First-principles data

| Crystal | Space group | Case | Theory | Remark | Reduction in lattice thermal conductivity at room temperature [%] | Increase in thermal resistivity at room temperature [m K/kW] |
|---|---|---|---|---|---|---|
| 3C-CSi | - | copper replacing carbon, 1 × 10²⁰ cm⁻³ defects in the +2 charge state, 1 unpaired electron each, excluding scattering by free carriers | HSE06 (partly with r²SCAN force constants) + T-matrix and Boltzmann transport | the same calculation in r2SCAN missed its lab check on dopants that give free carriers; the defect's scattering is probably a little low; leaves out scattering by the defect's spin or reorientation; may not be converged in the phonon mesh; rough, as its electronic state depends on the k-points | 73 | 5.0 |
| β-Ga2O3 | C2/m | Pd on Ga's site, octahedral Ga site, charge +1, no free-carrier scattering, 1e20 defects/cm³, averaged over directions | r²SCAN + T-matrix and Boltzmann transport | this method missed its lab check on dopants that give free carriers; the defect's scattering is probably a little low; probably a little high, from the phonon mesh | 5.3 | 3.0 |